Calculated properties

1. slab model of the tetragonal HfO₂ (001) surface (P42/nmc, free-standing, 6 cation layers), 4 adsorbed H₂O per face per 25 Å² surface unit cell, indices based on a 3.6 × 3.6 × 5.2 Å unit cell: r2SCAN+rVV10 (remark: not checked against measurements; it may have no barrier to the lower form; some molecules are loosely bound and turn easily; sensitive to the arrangement of H; only metastable; the k-mesh can miss a band edge) mean electron affinity χ of the two faces, referenced to the bulk conduction band minimum 2.37 eV
2. free-standing (010) slab of polar orthorhombic (Pca21) Hf₀.₅Zr₀.₅O₂ with 6 cation layers, peroxo species formed by adding 2 O to each surface of a 27 Å² cell, c-axis polarization, Hf and Zr occupying alternate cation planes: HSE06 on r2SCAN+rVV10 geometries (remark: not checked against measurements; the k-mesh can miss a band edge) electron affinity from the bulk band edge for the surface with the higher vacuum level 4.56 eV, electron affinity χ of the lower-E_vac face, referenced to the bulk conduction band minimum 3.26 eV